Sr₂Pd₆GeSb (C2/m) / DFT (r2SCAN) / Sb 5s PDOS per atom integrated over occupied states: 1.6 / normalized first moment of the occupied Sb 5s projected density of states about E_F: -10.18 eV / Sb 5p PDOS per atom integrated over occupied states: 3.7 / normalized first moment of the occupied Sb 5p projected density of states about E_F: -3.40 eV